Computed values

atomic Cl adsorbed on hydroxylated α-Al2O3(0001), with 5.1 terminal OH and 5.1 bridging OH per nm², coverage 0.73 per nm²; ωB97M-V//r2SCAN+rVV10 (remark: not checked against measurements); adsorbate binding energy Eb (more negative = stronger binding): -0.59 eV; adsorption energy relative to ½ Cl2: 0.66 eV
AlMe3 adsorbed on amorphous Si3N4 with 4.3 NH2 and 4.3 NH per nm², non-dissociative adsorption, θ = 0.86 nm⁻²; ωB97M-V//r2SCAN+rVV10 (remark: not checked against measurements; one small patch, and a learned potential made the glass; counts from the monomer, though the vapour can be largely dimers; the surface is metastable, as it has a lower form); adsorbate binding energy Eb (more negative = stronger binding): -1.66 eV
MeCpH adsorbed on α-cristobalite SiO2(101) with 4.9 single silanols per nm², non-dissociative adsorption, θ = 0.61 nm⁻²; HSE06-D3//r2SCAN+rVV10 (remark: the same calculation in r2SCAN+rVV10 missed its lab check); adsorbate binding energy Eb (more negative = stronger binding): -0.69 eV
Hf(NEtMe)4 adsorbed on TiN(111), with a full layer of O in the places of the next N, non-dissociative adsorption, θ = 0.68 nm⁻²; rev-vdW-DF2 (remark: not checked against measurements; an idealized termination; a bond of the surface opens); adsorbate binding energy Eb (more negative = stronger binding): -1.80 eV